LDA run on Ga4PAs3 (space group Cm), neutral As-on-Ga antisite (site 1 of 8), 32-atom cell, from the pure elements (remark: doubtful: it includes the strain energy of another functional's geometry) finished: formation energy = 2.11 eV
PBEsol run on GeSi10Sn (space group P3m1), neutral Ge-site vacancy, 48-site supercell, all Δμ = 0 relative to the elemental phases finished: formation energy = 2.90 eV
LDA run on F6PbRe (space group R-3), neutral Re interstitial, 32-site supercell, all Δμ = 0 relative to the elemental phases (remark: doubtful: it includes the strain energy of another functional's geometry) finished: formation energy = 3.26 eV
HSE06 run on GaIn5P4Sb2 (space group C222), neutral In antisite on the P site, 24-site supercell, all Δμ = 0 relative to the elemental phases (remark: doubtful: it includes the strain energy of another functional's geometry) finished: formation energy = 2.44 eV
HSE06 run on La3N6W2 (space group I4/mmm), neutral La interstitial, 33-site supercell, all Δμ = 0 relative to the elemental phases (remark: doubtful: it includes the strain energy of another functional's geometry) finished: formation energy = 4.21 eV
HSE06 run on AlGaNiO4 (space group Imma), neutral Ga antisite on the Ni site, 28-site supercell, all Δμ = 0 relative to the elemental phases (remark: not the ground state; doubtful: it includes the strain energy of another functional's geometry) finished: formation energy = 1.93 eV
r2SCAN run on Mg4N8Ta3Ti (space group R-3m), neutral Ti antisite on the Mg site (site 1 of 2), 32-site supercell, all Δμ = 0 relative to the elemental phases finished: formation energy = -0.99 eV
r2SCAN+SOC run on Au4Ge3Sr2Zn (space group P-4m2), neutral Au-site vacancy (site 3 of 3), 30-site supercell, all Δμ = 0 relative to the elemental phases (remark: doubtful: it includes the strain energy of another functional's geometry) finished: formation energy = 1.50 eV